Simulation summary

Within B3LYP-D4/C-PCM, the sixth transition state in the aqueous cleavage of the Ge-O bond of Ge(OH)3-OSiH3 (a cluster model of SiGe's oxide) by oxalic acid (3 further explicit waters, etchant at 1 mol/L, associative path; at this point: H transfer) is found to have a Ge-O distance (bond to the leaving group) of 2.075 Å and a magnitude of the imaginary frequency of 424 cm-1. An O atom (neighbours Ga at 1.82 Å (which has 4 O), Ga at 1.85 Å (5 O), Zn at 1.94 Å (4 O)) in amorphous In-Ga-Zn oxide (In:Ga:Zn = 2:3:1) (defect-free, quenched sample 3, 1 eV broadening, energy scale calibrated to ZnO's measured peak) was studied in LAK with a full core hole on r2SCAN geometries (remark: not checked against measurements; a learned potential made the glass), where its peak cross-section of the O K-edge absorption (1st of 2 peaks) equals 1.21 Mb and its peak cross-section of the O K-edge absorption (2nd of 2 peaks) equals 0.41 Mb. Within DFT-PBEsol, randomly distributed Al vacancies in ruthenium aluminide (No. 221) (6.1 per 100 lattice sites, or 12% of the Al sites, begun with parallel moments) (remark: relaxed without spin) is found to have a root-mean-square displacement of the atoms from their lattice sites of 0.14 Å and a largest principal strain against the perfect crystal at equal volume (in any cell, uncertain by up to 2 points) of 0.5 %. Within PBEsol (partly with r2SCAN force constants) + T-matrix and Boltzmann transport, an As interstitial defect in wurtzite gallium nitride (No. 186) (charge +3, no free-carrier scattering, 1e20 defects/cm³, averaged over directions) (remark: the same calculation in r2SCAN missed its lab check on dopants that give free carriers; the defect's scattering is probably a little low; rough, as an atom is too loosely held to be harmonic) is found to have a reduction of the lattice thermal conductivity at 300 K of 69 % and an added thermal resistivity at 300 K of 9.8 m K/kW. Al(acac)Cl2 adsorbed on Al/Cu-terminated η2-CuAl(001) (axes b < c < a) (acac: acetylacetonate) was studied in detailed balance with unit sticking on rev-vdW-DF2 (remark: this method missed its lab check on binding energies), where its log10 of the desorption rate constant in s⁻¹ (200 °C) equals -5.5, its log10 of the desorption rate constant in s⁻¹ (300 °C) equals -1.1 and its log10 of the desorption rate constant in s⁻¹ (400 °C) equals 1.9. Within r2SCAN on HSE06 geometries, a Pd-for-Ga substitution in monoclinic gallium oxide (charge -1, spin 1, on the Ga site with 6 O at a mean 2.00 Å, about Cs symmetry, nucleus: Ga with 6 O at 1.89 to 2.09 Å, 3.06 Å from the atom with the most spin, mean of 2 alike) is found to have a quadrupole coupling eQVzz/h of ⁶⁹Ga of -7.17 MHz and a net spin on the atom (in its Voronoi cell) of -0.001 electrons. a near-interface Ga dangling bond backed by three N, SiO2 on the polar faces of Al0.25Ga0.75N (0.6 Å into the Al0.25Ga0.75N from interface 1, the metal face, (0001), of Al0.25Ga0.75N against SiO2, total charge 0, reaction: among the atoms of Ga• + HF, a step that breaks F-H and forms Al-F and O-H) was studied in RPBE (remark: one path at one site in one model; a more direct path may be much lower; an end point may not be fully relaxed; a doubtful saddle; no saddle lies above both ends; more than one step, with one saddle converged; the path dips below its end; not checked against measurements), where its reverse barrier equals 0.88 eV. Within DFT (r2SCAN), a F-for-C substitution in β-silicon carbide (charge +2, 1 unpaired electron) (remark: rough, as an atom is too loosely held to be harmonic) is found to have an on-site force constant of F (softest direction) of 1.7 eV/Å², an on-site force constant of F (intermediate direction) of 1.7 eV/Å² and an on-site force constant of F (stiffest direction) of 6.3 eV/Å². Within r2SCAN with semicore states, a Ga atom (bonded to 4 O at 1.83 to 1.91 Å) in amorphous gallium-zinc oxide (1:5 Ga:Zn) (defect-free, quenched sample 4) (remark: such values missed their lab check; a learned potential made the glass) is found to have a quadrupole coupling C_Q of ⁷¹Ga of 17.7 MHz. A surface Ti atom (bonded to 5 N, and to C of the adsorbate; 0.1 Å above the adsorbate-free surface's top heavy atom; one of 2 alike) beside the adsorbed product of the step AlMe2* → AlMe* + Me* (earlier: AlMe3 monomer dissociates at its bond to Me) on clean TiN(100) (coverage 0.86 per nm²) was studied in r2SCAN on r2SCAN+rVV10 geometries (remark: the program warned about the relaxation's electronic state; the product may have lower forms), where its Bader charge of Ti (ground state) equals 1.93 e and its Bader charge of Ti (with the core hole, counting its charge) equals 1.55 e. Within DFT (r2SCAN), nickel monosilicide (No. 62) (MnP-type structure, axes b < a < c, in uniaxial strain normal to (010), lateral lattice held) is found to have a longitudinal modulus (at small strain) of 242 GPa. Within DFT (r2SCAN), a periodically ordered alloy containing 1 Nb_Ru per 16 Ru lattice sites in ruthenium (No. 194) (neutral Ru15Nb cell of symmetry P-6m2, in tension along [0001], other stresses relaxed) is found to have a strain energy (at 11.1% tensile strain) of 224.0 meV/atom, a strain energy (at 12.5% tensile strain) of 268.5 meV/atom and a strain energy (at 15% tensile strain) of 345.0 meV/atom. O2 on the (101) face of Al/Cu-terminated θ-CuAl2 was studied in detailed balance with unit sticking on optB88-vdW//rev-vdW-DF2 (remark: the same calculation in rev-vdW-DF2 missed its lab check on binding energies; some starts fell apart, so it may be short-lived), where its log10 of the desorption rate constant in s⁻¹ (200 °C) equals -17.2, its log10 of the desorption rate constant in s⁻¹ (300 °C) equals -11.3 and its log10 of the desorption rate constant in s⁻¹ (400 °C) equals -7.2. Within PBEsol on HSE06 geometries, N on O's site next to Ti on Mg's site in MgO (Fm-3m) (charge +2, spin 1/2, about C2v symmetry, nucleus: O with 6 Mg at 2.09 to 2.16 Å, 2.91 Å from the atom with the most spin, mean of 2 alike) is found to have an isotropic ¹⁷O hyperfine coupling a of -6.31 MHz, an axial ¹⁷O hyperfine coupling b (A∥ = a + 2b) of -12.4 MHz, a quadrupole coupling eQVzz/h of ¹⁷O of -1.38 MHz and a net spin on the atom (in its Voronoi cell) of 0.078 electrons. A defect pair of a W-for-In substitution and a Ga vacancy defect in IGZO (No. 10) (Ga and Zn ordered in rows, charge -1, spin 1/2, on the In site with 6 O at a mean 2.19 Å, about C1 symmetry, nucleus: Ga with 5 O at 1.79 to 2.14 Å, 3.62 Å from the atom with the most spin) was studied in hybrid DFT (HSE06) (remark: sensitive to the k-mesh), where its net spin on the atom (in its Voronoi cell) equals 0.003 electrons, its net s spin on the atom (in its PAW sphere) equals 0.001 electrons, its net p spin on the atom (in its PAW sphere) equals 0.002 electrons and its net d spin on the atom (in its PAW sphere) equals 0.001 electrons. Within harmonic transition-state theory on RPBE//rev-vdW-DF2, the reaction Co(acac)2* → Co(acac)* + acac* on Si-terminated CoSi2(111) precovered with 4.7 I per nm² (1.49 nm² cell, acac: acetylacetonate) (remark: getting through the layer probably has a higher barrier; may be too fast, as any rise to the separated fragments isn't counted; the reactant is unbound in this method, so this means little) is found to have a log10 of the forward rate constant in s⁻¹ (200 °C) of -2.3, a log10 of the forward rate constant in s⁻¹ (300 °C) of 0.2 and a log10 of the forward rate constant in s⁻¹ (400 °C) of 2.0. interstitial Si near the interface of HfO2/SiO2 on Si(001) (2.2 Å into the amorphous SiO2 from interface 2, the first interface of SiO2 with HfO2, bonded to 4 O at charge +2, bonded to 2 O at charge 0) was studied in hybrid DFT (HSE06) (remark: one site in one model; its depth differs with its charge), where its net spin moment (charge state +1) equals 1 μB, its length of the Si atom's shortest bond, to O (charge state +1) equals 1.719 Å, its intrinsic atomic orbital (IAO) charge of the Si atom (charge state +1) equals 1.02 e and its largest Hirshfeld spin of one atom, on Hf (charge state +1) equals 0.68 μB. Within harmonic transition-state theory on r2SCAN+rVV10//rev-vdW-DF2, the reaction Mo(CH2CHCH2)Cp(CO)2* → Mo(CH2CHCH2)Cp(CO)* + CO* on Mo(321) precovered with 6.6 CO per nm² (1.67 nm² cell) (remark: the same calculation in rev-vdW-DF2 missed its lab check on clean surfaces' barriers; an adsorbate's ring lies on the surface, and has nearly left its metal; the saddle has no imaginary mode on a rigid slab; the saddle is mainly another motion than the bond's breaking; may be too fast, as any rise to the separated fragments isn't counted) is found to have a log10 of the forward rate constant in s⁻¹ (200 °C) of 11.5, a log10 of the forward rate constant in s⁻¹ (300 °C) of 11.7 and a log10 of the forward rate constant in s⁻¹ (400 °C) of 11.9. The band of the bend of OH bonded to two Al and Hf (the lower in wavenumber of 2 such; 2 modes per cell) at the reacting site after the step O-H* + HfBr4 → O-HfBr3* + HBr on hydroxylated alpha-Al2O3 (0001) carrying 15.3 × 10¹⁴ bridging OH/cm² (1.4 nm² cell) was studied in DFT-PBEsol (remark: not checked against measurements; the product may have lower forms; rough, from few k-points), where its infrared intensity (per cell, summed over both in-plane directions) equals 720 km/mol. Within r2SCAN on HSE06 geometries, a Cd-for-Si substitution in quartz (silica) (No. 154) (charge -1, spin 1/2, about C1 symmetry, nucleus: O with 1 Si at 1.66 Å and 1 Cd at 2.40 Å, with the most spin) (remark: in a test radical the isotropic part was over 25% off the all-electron value) is found to have an isotropic ¹⁷O hyperfine coupling a of -86.9 MHz and an axial ¹⁷O hyperfine coupling b (A∥ = a + 2b) of -118 MHz. Within r2SCAN+rVV10, a cluster of 4 Sn atoms on the bare TiC(100) surface (unreacted with the surface) (remark: this method missed its lab check) is found to have an energy of the heaped or upright form less the flat-lying form of 2.47 eV. a bilayer of α-In2Se3-type Al2Te3 (fourfold side up) on α-In2Se3-type Al2Te3 (fourfold side down) midway between AbBcA BcAaB and AbBcA CaBbC stacking (sites lettered from the bottom, anions in capitals) was studied in rev-vdW-DF2 (remark: not checked against measurements; sensitive to the choice of valence shells), where its energy relative to AbBcA BcAaB stacking equals 30.08 meV per unit cell and its interlayer spacing between the facing atomic planes equals 3.523 Å. A defect pair of a Sn-for-Hf substitution and a W-for-Hf substitution in monoclinic hafnium oxide (No. 14) (charge 0, spin 1, about C1 symmetry, nucleus: Sn with 7 O at 2.03 to 2.35 Å, part of the defect, 3.41 Å from the atom with the most spin) was studied in hybrid DFT (HSE06) (remark: the isotropic part lacks core polarization), where its principal ¹¹⁹Sn hyperfine value (smallest in size) equals -403 MHz, its principal ¹¹⁹Sn hyperfine value (middle in size) equals -403 MHz and its principal ¹¹⁹Sn hyperfine value (largest in size) equals -416 MHz. Within DFT (r2SCAN), vacancy-assisted Sc migration in niobium carbide (No. 225) (on Nb's site, paired with a vacancy of Nb) is found to have a Bader charge of Sc (at the transition state) of 1.72 e, a magnetic moment of Sc (at the transition state) of 0 μB, a relaxation volume (at the transition state) of 6.6 Å³ and a shortest Sc-C distance (at the transition state) of 2.24 Å. H2O on Si-terminated tetragonal WSi2(112) in the presence of preadsorbed oxygen (14.5 × 10¹⁴ atoms/cm²) (1.24 nm² cell) was studied in RPBE//rev-vdW-DF2 (remark: the same calculation in rev-vdW-DF2 missed its lab check on clean surfaces; the surface itself rearranges; the layer rearranges into a higher form than its reference, and a lower one may exist; the layer has a lower arrangement that the search missed; may include a further rebuilding of the surface), where its adsorption energy (negative if bound) equals -0.57 eV and its change in adsorption energy from the clean surface (positive if weaker) equals -0.44 eV. Y,V-codoped polar orthorhombic HfO2 (Pca2₁) with 6.25% Y and 6.25% V on the cation sites (stress-free, one quasi-random Hf28Y2V2O64 cell, uniform polarization reversal with oxygen crossing the cation planes, through Pbcm) was studied in r2SCAN+rVV10, where its volume per cation site (at the transition state) equals 32.36 Å³ and its calculated band gap (at the transition state) equals 2.04 eV. N on S's site in 2H-WS2 (P63/mmc) (net spin 1 μB at charge 0 and 0 μB at charge -1) was studied in DFT (r2SCAN) (remark: depends on the cell's size; such barriers missed their lab check, and real ones can be far lower), where its Marcus capture barrier (hole capture at charge -1) equals 0.18 eV. (10-11) cleavage of aluminum nitride (No. 186) (wurtzite structure, cut between atomic planes 0.39 Å apart, with Al outermost on both sides) was studied in r2SCAN+rVV10 on r2SCAN geometries (remark: not checked against measurements; may depend on the slab's thickness), where its relaxed work of separation (both faces together, in the 1×1 cell) equals 7.29 J/m² and its rigid work of separation (both faces together, unrelaxed) equals 9.03 J/m². Within r2SCAN+rVV10, the reaction Mg* + 2 F* + 2 H2O(g) → Mg vacancy + Mg(OH)2(g) + 2 HF(g) at a top Mg atom (originally bonded to 5 F) on MgF2(110) facet (1.58 nm² cell) (remark: this method missed its lab check on which materials etch) is found to have an overall reaction energy per atom removed of 7.56 eV. the gas-phase oxidative addition Rh(Me-amd)(CO)2 + Cl2 → Rh(Me-amd)Cl2(CO)2 (Me-amd: N,N'-dimethylacetamidinate) was studied in ωB97X-D3(BJ) (remark: spin-contaminated), where its activation entropy at 298 K and 1 bar (from separated reactants, singlet path) equals -152.6 J/(mol K) and its zero-point contribution to the activation enthalpy (from separated reactants, singlet path) equals 0.5 kJ/mol. Within r2SCAN+rVV10, antipolar o-HfO2 (Pbca) with 6.25% of cation sites occupied by Al and 3.12% by W (stress-free, one quasi-random Hf29Al2WO64 cell) is found to have a mean Bader charge of Al of 2.60 e, a mean Bader charge of Hf of 2.73 e, a mean Bader charge of W of 3.14 e and a mean Bader charge of O of -1.37 e. A surface O atom (bonded to 2 H and 2 La; donating an H bond to Cl, donating an H bond to O; 0.2 Å above the adsorbate-free surface's top heavy atom) beside intact adsorbed MoO2Cl2 on hydroxylated hexagonal La2O3(0001) (10.0 OH/nm²) (coverage 0.83 per nm²) was studied in r2SCAN+rVV10 (remark: one of several forms of this termination; the surface is metastable, as it has a lower form; partly dissociated, with a bond stretched by over 18%; a bond of the surface opens), where its shortest bond length O-H equals 0.98 Å, its longest bond length O-H equals 1.02 Å, its shortest bond length O-La equals 2.56 Å, its longest bond length O-La equals 2.82 Å, its hydrogen-bond length from H to its acceptor (donated to O) equals 1.54 Å and its hydrogen-bond length from H to its acceptor (donated to Cl) equals 2.18 Å.